First-principles data

When Ca4N2ClI (P-6m2) (-3% [11-20] uniaxial strain, lateral dimensions fixed) is calculated with TASK, the calculated E_g^dir is 3.534 eV.
We ran DFT (PBEsol) on W2SO5 (P4mm) (remark: doubtful: it relaxed to a cell whose proportions differ from the given one's by over 8%) and found that its lowest Γ-point phonon frequency excluding acoustic modes (imaginary reported as negative) is -60.87 cm^-1.
When ZrTiB4 (Immm) is calculated with PBEsol+DMFT, the max. long-lived d moment (PM state) is 0.061 μB, the highest instantaneous on-site magnetic moment of the d electrons is 1.545 μB and the quasiparticle mass enhancement is 1.064.
When 1T-VTe2 (P-3m1) (-4.5% biaxial strain in the (0001) plane, other dimensions held) is calculated with DFT-LDA, the near-Fermi-level density of states (DOS, window half-width ≈ 0.2 eV) is 0.883 states/eV per atom, the average electron speed at the Fermi level is 2.953 10⁵ m/s and the maximum spin magnetic moment on a single atom is 0.000 μB.
When Ti2SSeTe2 (P3m1) is calculated with rVV10, the incompressibility is 33 GPa.
We ran hybrid DFT (HSE06) on Zr2RuSi2 (Immm) (+1% uniaxial strain parallel to [001]) and found that its calculated E_g is 0.00 eV.
We ran DFT (r2SCAN) on BeZn4S5 (I-4m2) (ε_biax = +1.2% in the (001) plane) and found that its E_strained − E_unstrained is 1.735 meV/atom and its mean in-plane stress σ_∥ (positive = tensile) is 1.237 GPa.
When LaVO4 (I41/a) is calculated with MS1, the ΔH_f is -3.14 eV per atom.
We ran BLYP on Sc2HfIr2 (P-3m1) (+1.5% uniaxial strain along [11-20]) and found that its near-Fermi-level density of states (DOS, window half-width ≈ 0.2 eV) is 0.620 states/eV per atom, its E_strained − E_unstrained is 1.607 meV/atom and its tension-positive uniaxial stress is 1.672 GPa.
When Sr2ThCu2S5 (C2/m) is calculated with HISS+SOC, the lowest Γ-point phonon frequency excluding acoustic modes (imaginary reported as negative) is 50.02 cm^-1.
When Heusler Co2FeSi (ε_biax = +2.25% in the (001) plane) is calculated with PET-OMat-S (machine-learned potential), the atomic volume is 11.2 Å³/atom.
When Zr2Ga (P63/mmc) is calculated with DFT (r2SCAN), the ρλ product along [001] is 7.043 10⁻¹⁶ Ω m².